DFT results

With PBEsol, we obtain for wurtzite AlN with In on 25% of the cation sites, with the dopants filling adjacent basal planes in turn (stress-free, Al36In12N48 cell, single domain) (remark: not checked against measurements) an elastic constant C11 of 310 GPa, an elastic constant C12 of 118 GPa, an elastic constant C13 of 102 GPa, an elastic constant C33 of 347 GPa and an elastic constant C44 of 77 GPa.

With HSE06, we obtain for MgCuAl2 [Cmcm] (r2SCAN-optimized geometry with lattice parameters a < c < b) an average carrier speed at the Fermi level of 11.7 ×10⁵ m/s.

With r2SCAN, we obtain for interstitial W in Ti5Si3 [P63/mcm] (remark: not checked against measurements; it pushes an atom of Si off its site) a W defect formation energy (reference: elemental bulk W) of 3.14 eV.

With r2SCAN+rVV10, we obtain for the band of the Si-H stretch of SiH bonded to Ge and two Si (mixed with the Si-H stretch of SiH bonded to two Ge and Si; one mode per cell) on Si0.5Ge0.5(100)-(2×1):H (one H bonded to each dimer atom) (1.2 nm² surface cell) (remark: one random arrangement of the alloy) a vibrational frequency in the harmonic approximation of 2157 cm^-1, a 0→1 transition wavenumber (Morse oscillator estimate) of 2076 cm^-1 and a harmonic freq. (deuterated, H → D) of 1552 cm^-1.

With PBE0-D3(BJ)/SMD//B3LYP-D4, we obtain for acidic Zr–O hydrolysis (cluster: Zr(OH)3-OZr(OH)3, model for: ZrO2, etchant: aq. H3O⁺) (with 3 extra water molecules treated explicitly, 1 mol L⁻¹ etchant, via hydrolysis) (remark: this method missed its lab check; the change with temperature is unreliable; the metal has fewer neighbors than in many solids, so may react far more easily than its film; the metal may hold too few waters; ωB97M-V's barriers on metals are below measured ones; forms with a further bridge, which can be much lower, were left out) a log10 k (Eyring, per bond, k in s⁻¹, 80 °C, 1 M etchant) of 5.9 and a log10 k (Eyring, per bond, k in s⁻¹, 160 °C, 1 M etchant) of 7.0.

With r2SCAN, we obtain for Au replacing Si (Au_{Si}) in β-Si3N4 (μ_tot(q = -1) = 0 μB, μ_tot(q = -2) = 1 μB, q = -1 in a metastable atomic configuration) (remark: a lower electronic state was found; such values missed their lab check) an emission bandwidth at 0 K for electron capture by a center of charge -1 of 0.46 eV and an emission bandwidth at 0 K for hole capture by a center of charge -2 of 0.45 eV.

With HSE06-D3(BJ)//r2SCAN+rVV10, we obtain for the reaction Al* + 3 F* + 3 Hacac(g) → Al vacancy + Al(acac)3(g) + 3 HF(g) at a top Al atom (originally bonded to 4 F and 2 O) on amorphous AlOF (rebuilt surface, 1.39 nm² simulation cell) (remark: r2SCAN+rVV10 missed its lab check on which materials etch; one site of one small amorphous model) an overall reaction energy per removed atom of 4.10 eV.

With transition-state theory on rev-vdW-DF2//r2SCAN+rVV10, we obtain for the reaction O-[C4H12NSi]* + Ru(EtCp)(dmpd) → O-Ru(EtCp)* + [C4H12NSi]dmpd (Ru(EtCp)(dmpd) = (2,4-dimethylpentadienyl)(ethylcyclopentadienyl)ruthenium) at a full inhibitor layer of bis(dimethylamino)dimethylsilane (bound by SiMe2(NMe2)2 + H* → SiC4H12N* + C2H7N; 2.1 per nm²) on amorphous SiO2 with 4.1 OH per nm² (1.45 nm² cell, gas at 10 Pa) (remark: not checked against measurements; from a constrained structure, not a true saddle; one patch of a glass that a learned potential made; the final products' energy is unknown; the slab has a lower form; with estimated vibrations) a log₁₀ of the net reaction rate per surface site (s⁻¹) at 150 °C, side reactions ignored of -41.8, a log₁₀ of the net reaction rate per surface site (s⁻¹) at 250 °C, side reactions ignored of -34.1 and a log₁₀ of the net reaction rate per surface site (s⁻¹) at 350 °C, side reactions ignored of -28.9.